We ran DFT-r2SCAN on the CsCl-type NiAl(110)/3.4 C atoms per nm²/CsCl-type NiAl(110) junction (bottom-up layer sequence, 0° between close-packed rows) (remark: an idealized interface) and found that its average net charge of the interlayer's carbon atoms from Bader partitioning is -0.79 e, its smallest distance between an carbon atom and any aluminum atom is 2.22 Å and its smallest distance between an carbon atom and any nickel atom is 2.00 Å.
We ran DFT-r2SCAN on the hcp Ru(10-10) / 6.9 C atoms per nm² / hcp Ru(10-10) junction (listed from the bottom up, close-packed rows parallel) (remark: an idealized interface) and found that its average net charge of the interlayer's carbon atoms from Bader partitioning is -0.83 e and its smallest distance between an carbon atom and any ruthenium atom is 2.02 Å.
We ran DFT-r2SCAN on the face-centred cubic Ir(111) / C / face-centred cubic Ir(111) stack with C at 6.9 × 10¹⁴ cm⁻² (stacking from bottom to top, close-packed rows parallel, leads aligned) (remark: an idealized interface) and found that its average net charge of the interlayer's carbon atoms from Bader partitioning is -0.62 e and its smallest distance between an carbon atom and any iridium atom is 2.04 Å.